Computed values

Within GGA-PBEsol, BaHgF4 [R-3m, No. 166] (remark: doubtful) is found to have a lattice constant c of 19.99 Å.
CdZnSSe [Pmc2_1, No. 26] was studied in GGA-PBEsol, where its lowest optical phonon at the zone centre (negative if imaginary) equals 35.77 cm⁻¹.
Within vdW-DF, In2AsN [P-4m2, No. 115] ((001) in-plane biaxial strain of -2%) is found to have a calculated band gap of 0.0 eV.
Within SCAN, MgSiO3 [R3c] (remark: doubtful: it includes the strain energy of another functional's geometry) is found to have a formation energy of -2.9 eV per atom. Measurements on MgSiO3 (enstatite (orthorhombic), Pbca) find a formation enthalpy of -3.2037 eV/atom (298.15 K).